Simulation summary

With HISS, we obtain for a nickel substitutional on lanthanum (Ni_La) in A-La2O3 (spin magnetic moments of 6 and 5 μB in charge states +3 and +2, respectively) (remark: the same atoms are lower as another defect; the spin is unsure; the host itself traps this carrier about as well; this method missed its lab check) a (3+/2+) defect level above the top of the valence band of 1.02 eV and a (3+/2+) defect level below the bottom of the conduction band of 4.87 eV.
With transition-state theory with Eckart tunneling on PBE0-D3(BJ)//ωB97X-D3(BJ) (ωB97X-V for some structures), we obtain for the gas-phase protolysis Ru(CH3)Cp(CO)2 + HCl → Ru(CH3)Cl(CO)2 + CpH (remark: the same calculation in ωB97M-V missed its lab check on rates; part of the path wasn't followed, so the barrier may be higher) a log₁₀ of the rate coefficient in cm³ molecule⁻¹ s⁻¹ at 100 °C in the high-pressure limit of -29.2, a log₁₀ of the rate coefficient in cm³ molecule⁻¹ s⁻¹ at 200 °C in the high-pressure limit of -25.7, a log₁₀ of the rate coefficient in cm³ molecule⁻¹ s⁻¹ at 300 °C in the high-pressure limit of -23.4 and a log₁₀ of the rate coefficient in cm³ molecule⁻¹ s⁻¹ at 400 °C in the high-pressure limit of -21.7.
Calculations on a silicon–scandium defect pair (Si_Hf–Sc_Hf) in o-HfO2 (Pca2_1, #29) (lowest-energy configuration for each charge state) with HSE (remark: the pair may not be bound; not checked against measurements) yield a relaxation volume in charge state -3 with the Fermi level at the valence band maximum of 10.3 Å3, a trace of the relaxation volume tensor for q = -3, E_F at the CBM of 6.1 Å3, a dΔE_f/dε for (001) in-plane biaxial strain (positive in tension), q = -3, ε_F = 0 at the VBM of -249 meV/% and a dE_f/dε (uniaxial stress ∥ [100], tensile ε > 0, q = -3, E_F = E_VBM) of -14 meV/%.
With LAK on r²SCAN geometries, we obtain for an O atom (bonded to 1 In, 2 Ga and 1 Zn; to 1 In and 2 Ga without the defect; 3.09 Å from the defect) at an O vacancy with one H 2.2 Å away (charge -1; as H on metal; the missing O was bonded to 3 Ga; the metals nearest to the vacant site are Ga at 1.6 Å, Ga at 1.6 Å, Ga at 2.5 Å, Ga at 3.2 Å and Ga at 3.3 Å) in amorphous phase of In-Ga-Zn-O with 1:3:2 cation stoichiometry (remark: such values missed their lab check; a learned potential made the glass; metals trap two of the electrons, and in HSE06 such forms are almost never as stable as charge +1) an oxygen-17 quadrupolar coupling C_Q of 3.55 MHz.
Calculations on the reaction HI* → H* + I* on Mo(110) precovered with 10.7 F per nm² (1.12 nm² cell) with harmonic transition-state theory on optB88-vdW//rev-vdW-DF2 (remark: the same calculation in rev-vdW-DF2 missed its lab check on clean surfaces' barriers; an adsorbed state may be short-lived; the layer has a lower arrangement that the search missed; the layer rearranges into a higher form than its reference, and a lower one may exist; the saddle is mainly another motion than the bond's breaking) yield a log10(k_f/s⁻¹) at 200 °C of 13.0, a log10(k_f/s⁻¹) at 300 °C of 13.1 and a log10(k_f/s⁻¹) at 400 °C of 13.1.
Calculations on an O atom (neighbours Ga at 1.86 Å (which has 4 O), Ga at 1.88 Å (4 O), Zn at 2.02 Å (4 O), Zn at 2.18 Å (4 O); H at 2.25 Å; 2.25 Å from the defect) at interstitial H (charge -1; as H on metal; nearest metals Zn at 1.7 Å, Ga at 1.9 Å, Zn at 2.1 Å, Ga at 2.4 Å and Zn at 2.9 Å) in amorphous In-Ga-Zn oxide (In:Ga:Zn = 1:3:6) with HSE06 ΔSCF on r²SCAN geometries (remark: not checked against measurements; a learned potential made the glass; usually not the lowest form at this charge; without the cell's charged background, about 0.2 eV higher per unit of positive charge) yield an O 1s chemical shift in binding energy, referenced to the average of all O sites in the defect-free film of 0.74 eV.
Calculations on a lead substitutional on magnesium (Pb_Mg) in rocksalt MgO (spin magnetic moments of 0 and 1 μB in charge states +2 and +1, respectively) with r²SCAN (remark: such barriers missed their lab check, and real ones can be far lower) yield a height of the crossing point above the initial-state minimum in the configuration coordinate diagram, electron capture at q = +2 of 0.89 eV, a Marcus-theory energy barrier to electron capture, initial charge +2 of 0.91 eV, a hole capture barrier E_b (classical, CCD, initial charge state q = +1) of 0.15 eV and a Marcus activation energy for hole capture by the defect in charge state +1 of 0.10 eV.
With transition-state theory on RPBE with r²SCAN+rVV10's prefactor, we obtain for a single Ti adatom on Ag(111) with both in-plane lattice constants reduced by 1.5% (remark: not checked against measurements; only a scale, as the barrier is under 3 kT) an adatom hop rate per path along the easy diffusion direction at 25 °C of 1e+12 s⁻¹, an adatom hop rate per path along the easy diffusion direction at 100 °C of 1.1e+12 s⁻¹, an adatom hop rate per path along the easy diffusion direction at 250 °C of 1.3e+12 s⁻¹ and an adatom hop rate per path along the easy diffusion direction at 400 °C of 1.3e+12 s⁻¹.
With LAK on r²SCAN geometries, we obtain for a Ga atom (bonded to 4 O at 1.84 to 1.91 Å) in amorphous phase of In-Ga-Zn-O with 1:4:1 cation stoichiometry (melt-quench model no. 5, without defects) (remark: such values missed their lab check; a learned potential made the glass) a nuclear quadrupole coupling constant C_Q of ⁷¹Ga of -14.6 MHz.
With r²SCAN, we obtain for a Ga atom (bonded to 4 O; 3.36 Å from the defect) at an O vacancy holding one H (charge -1; as H on metal; the missing O was bonded to 1 In, 1 Ga and 1 Zn; nearest metals Zn at 1.7 Å, In at 2.0 Å, Ga at 2.6 Å, Ga at 3.4 Å and Ga at 3.6 Å) in amorphous InGaZnO4 generated with a cooling rate of 3 K/ps (remark: such values missed their lab check; a learned potential made the glass; metals trap two of the electrons, and in HSE06 such forms are almost never as stable as charge +1) a nuclear quadrupole coupling constant C_Q of ⁷¹Ga of 18.6 MHz and an EFG asymmetry parameter η of 0.30.
Calculations on an extra Hf atom in amorphous TiB2 (relaxed from the largest voids, mean over sites) with PBEsol on r²SCAN geometries (remark: the same calculation in r2SCAN missed its lab check; a learned potential made the glass; the glass settled further at some sites; other atoms move most in some hops; single hops understate the barrier to diffusion) yield a min E_m (single hop) of 2.35 eV and a solution energy at the saddle point of the lowest-barrier hop, relative to bulk Hf of 1.73 eV.
With LC-ωPBE-D3(BJ)/SMD//B3LYP-D4, we obtain for aqueous-phase Ge-O bond scission by H3PO4 in the SiGe oxide model cluster Ge(OH)2F-OSiH3 (associative attack at 1 molar etchant, with 3 more water molecules included explicitly) (remark: this method missed its lab check) a free-energy difference at 25 °C (first intermediate, an adduct, minus separated reactants) of -7.4 kJ/mol.
With ωB97X-D3(BJ), we obtain for the reactant complex of the gas-phase ligand exchange SiH2(CH3)(N(CH3)2) + BH3 → SiH3N(CH3)2 + BH2CH3 (multiplicity = 1) a Si–C distance (bond broken in the reaction) of 1.85 Å, a MBO(Si–C) for the bond broken during the reaction of 1.15, a B–H distance (bond broken in the reaction) of 1.22 Å, a MBO(B–H) for the bond broken during the reaction of 0.94, a r_Si–H (bond formed during the reaction) of 2.75 Å and a Si-H MBO (bond formed on reaction) of 0.00.
With optB88-vdW//rev-vdW-DF2, we obtain for scission of surface-bound SiFCH3 into surface-bound CH3 and SiF on the Si/Ti termination of Ti5Si3(0001) (remark: not checked against measurements; the program warned about an electronic state) a ΔE of reaction with adsorbates at infinite separation of -0.17 eV.
Calculations on adsorbed SiI2 on Si-terminated Mo3Si(110) carrying 4.4 pre-adsorbed Cl per nm² (cell cross-section 1.35 nm^2) with r²SCAN+rVV10//rev-vdW-DF2 (remark: the same calculation in rev-vdW-DF2 missed its lab check on clean surfaces) yield an energy of adsorption (negative = exothermic) of -3.24 eV.
With r²SCAN, we obtain for Se-for-anion substituted Pca21 HfO2, 3.12% of the anion sites (Hf32O62Se2 supercell, zero stress) (remark: not checked against measurements) a mean optical dielectric constant of 4.99.
Calculations on the fcc Rh Σ3(112)[1-10] symmetric tilt GB with Ti solute (substitutional at Rh site, 1.41 solute atoms/nm²) with r²SCAN yield a d_min(Ti-Rh) of 2.63 Å, a Bader charge q_B of the Ti impurity of 1.56 e and a solute-induced expansion normal to the boundary (relative to the clean boundary) of 0.01 Å.
Calculations on interstitial H in a non-crystalline In-Sn-Zn mixed oxide (In:Sn:Zn = 3:1:2 by moles of metal) (145-atom cell, configuration 3) with HISS + transition-state theory with r²SCAN prefactors (remark: a learned potential made the glass; the activation energy is too high, to judge by measurements on In-Ga-Zn oxides) yield a lg(D / cm² s⁻¹) at 100 °C for q = +1 of -17.0, a lg(D / cm² s⁻¹) at 200 °C for q = +1 of -13.7, a lg(D / cm² s⁻¹) at 300 °C for q = +1 of -11.5 and a lg(D / cm² s⁻¹) at 400 °C for q = +1 of -10.1.
Calculations on the aqueous conversion of [Ga(C3H4N2)2(OH)(H2O)3]²⁺ (octahedral, singlet, ligand bound by 2 ring N, protonated at ring N ×2) to [Ga(C3H4N2)2(OH)(H2O)2]²⁺ (trigonal bipyramidal, singlet, ligand bound by 2 ring N, protonated at ring N ×2) (balanced by liquid water; ligand, in any protonation state: imidazole) with ωB97M-V/SMD//B3LYP-D4 with no outer waters (remark: not checked against measurements) yield a standard Gibbs free energy change at 25 °C of 2.3 kJ/mol.
With rev-vdW-DF2, we obtain for an ordered monolayer of the sulfonic acid C18H38O3S (R-SO3H → RSO3* + ½ H2, R = octadecyl) on clean aluminum (111) surface (4.84 molecules/nm², 1 per cell) (remark: not checked against measurements; a thicker slab binds a little more weakly) a reaction energy per molecule relative to the uncoated surface and gas-phase molecules (negative = favorable) of -3.42 eV and an areal reaction energy ΔE/A (uncoated surface and gas as reference, ΔE < 0 favorable) of -16.6 eV/nm².
Calculations on an O atom (bonded to 3 In at 2.09 to 2.14 Å) in amorphous In-Ga-Zn oxide (In:Ga:Zn = 2:1:3) (defect-free, quenched sample 6) with LAK on r²SCAN geometries (remark: such values missed their lab check; a learned potential made the glass) yield an oxygen-17 quadrupolar coupling C_Q of 4.79 MHz.
Calculations on a Br atom (in Br3Si; bonded to Si, and to Ti of the surface; one of 2 alike) of reacted SiBr4 (split into Br3Si (on Ti) and Br (on Ti)) on clean TiN(100) (coverage 0.86 × 10¹⁴ cm⁻²) with RPBE ΔSCF on r²SCAN+rVV10 geometries (remark: its lab check passed, but had no case like this; other products may be lower) yield a Br 3d5/2 BE (vs. E_F, one-point calibration to experiment) of 69.86 eV.
Calculations on La/Nb co-doped tetragonal ZrO2 (P42/nmc) with 6.25% La and 6.25% Nb on the cation sites (on a (001) polar-phase template at -2% epitaxial strain, in its own energetically favored orientation, one Zr28La2Nb2O64 quasirandom configuration) with HSE06 on r²SCAN+rVV10 geometries (remark: the same calculation in r2SCAN+rVV10 missed its lab check) yield an energy above the polar Pca2_1 film of -8.4 meV per formula unit.
With ωB97M-V//ωB97X-D3(BJ), we obtain for gaseous Cu(CH3CH(CH3)O)(dmap) (dmap: 1-dimethylamino-2-propoxide) a ground-state spin degeneracy 2S+1 of 2.